| crystal | space group | functional | result |
|---|---|---|---|
| BeCaSi | P6₃/mmc, hexagonal | r²SCAN | min. mode Gruneisen parameter at Γ (wavenumbers over 50 cm⁻¹) 0.13; Grüneisen constant of the highest-wavenumber vibration at the Brillouin zone centre 1.40; frequency shift per unit pressure of the highest Gamma-point phonon 10.80 cm⁻¹ per GPa; highest Γ-point phonon frequency without LO–TO splitting 499 cm⁻¹; pressure coefficient of the highest-frequency Raman mode 10.10 cm⁻¹ per GPa; bulk modulus under hydrostatic pressure 65 GPa |
| AlFe₂Ge₂ | P3m1, trigonal | r²SCAN+rVV10 | min. mode Gruneisen parameter at Γ (wavenumbers over 50 cm⁻¹) 0.66; Grüneisen constant of the highest-wavenumber vibration at the Brillouin zone centre 1.45; pressure coefficient of the highest-frequency Raman mode 5.29 cm⁻¹ per GPa; frequency shift per unit pressure of the highest Gamma-point phonon 5.29 cm⁻¹ per GPa; highest Γ-point phonon frequency without LO–TO splitting 376 cm⁻¹; bulk modulus under hydrostatic pressure 103 GPa |
| ThBeSi | P63/mmc | r²SCAN | min. mode Gruneisen parameter at Γ (wavenumbers over 50 cm⁻¹) 0.95; Grüneisen constant of the highest-wavenumber vibration at the Brillouin zone centre 1.41; frequency shift per unit pressure of the highest Gamma-point phonon 6.97 cm⁻¹ per GPa; highest Γ-point phonon frequency without LO–TO splitting 569 cm⁻¹; pressure coefficient of the highest-frequency Raman mode 6.93 cm⁻¹ per GPa; bulk modulus under hydrostatic pressure 115 GPa |
| AlGe₂Ir₂ | P3m1, trigonal | r²SCAN+rVV10 | min. mode Gruneisen parameter at Γ (wavenumbers over 50 cm⁻¹) 1.72; Grüneisen constant of the highest-wavenumber vibration at the Brillouin zone centre 2.09; pressure coefficient of the highest-frequency Raman mode 3.44 cm⁻¹ per GPa; frequency shift per unit pressure of the highest Gamma-point phonon 3.44 cm⁻¹ per GPa; highest Γ-point phonon frequency without LO–TO splitting 320 cm⁻¹; bulk modulus under hydrostatic pressure 195 GPa |
| chalcopyrite copper aluminum diselenide | - | r²SCAN | min. mode Gruneisen parameter at Γ (wavenumbers over 50 cm⁻¹) -0.97; Grüneisen constant of the highest-wavenumber vibration at the Brillouin zone centre 1.17; frequency shift per unit pressure of the highest Gamma-point phonon 5.95 cm⁻¹ per GPa; highest Γ-point phonon frequency without LO–TO splitting 367 cm⁻¹; pressure coefficient of the highest-frequency Raman mode 5.95 cm⁻¹ per GPa; bulk modulus under hydrostatic pressure 72 GPa |